Simulation summary

Within HSE06, W(In)–Zn(Ga) in InGaZnO4 (P2/m) (Ga and Zn ordered in rows, charge +1, spin 1/2, on the In site with 6 O at a mean 2.19 Å, about C1 symmetry, nucleus: Zn with 5 O at 1.96 to 2.25 Å, part of the defect, 3.68 Å from the atom with the most spin) (remark: the isotropic part lacks core polarization) is found to have a ⁶⁷Zn isotropic hyperfine interaction A_iso of 1.20 MHz and a ⁶⁷Zn dipolar hyperfine coupling T (A∥ = a_iso + 2T) of 0.07 MHz.
Within PBEsol on HSE06 geometries, Ag on Zn's site next to N on O's site in wurtzite ZnO (P63mc) (charge 0, spin 1, about C1 symmetry, nucleus: Zn with 3 O at 1.95 to 1.98 Å and 1 N at 1.98 Å, 1.98 Å from the atom with the most spin) (remark: the ground state is unsure; the isotropic part lacks core polarization) is found to have a ⁶⁷Zn isotropic hyperfine interaction A_iso of -7.71 MHz and a ⁶⁷Zn dipolar hyperfine coupling T (A∥ = a_iso + 2T) of 2.10 MHz.